Simulation summary

We ran MACE-MPA-0 (machine-learned potential) on Ga_Ni (site 3 of 3) in Rb₄Pd₃Ni₃S₈ (C2, No. 5) (1 in 6) and found that its substitution energy E_sub is 0.3 eV.

We ran DFT (PBE) on the (112̄0) facet of MnFeNi (P3m1, No. 156) (3.7 Å film) (remark: doubtful) and found that its calculated Eg is 0.0 eV.

When a sheet of Hf2ZrSeS5 is calculated with HSE06@PBE, the electron affinity χ is 4.7 eV.

When neutral Sᵢ in CuBiSCl₂ (Cmcm, No. 63) (30-atom cell, from the pure elements) is calculated with r2SCAN+rVV10 (remark: doubtful: it includes the strain energy of another functional's geometry), the E_form is 1.2 eV.

We ran r2SCAN meta-GGA on the (110) facet of Fe₂CoNi (P4/mmm, No. 123) (8.1 Å film) (remark: doubtful: it includes the strain energy of another functional's geometry) and found that its surface energy per unit area is 2.0 J m⁻².

When TiSnSe₄ (C2/m, No. 12) is calculated with DFT-LDA, the volume per atom is 23 Å3/atom.

We ran DFT-LDA on the (11-20) surface of Pb2STe (R-3m) (8.9 Å film) and found that its electron affinity χ is 3.7 eV.

We ran PBE+D3(BJ) on a neutral Se-on-S antisite in HfSSe (P3m1) (27-atom cell) and found that its average outward displacement of the defect's nearest neighbors is 0.023 Å and its largest displacement of a host atom is 0.023 Å.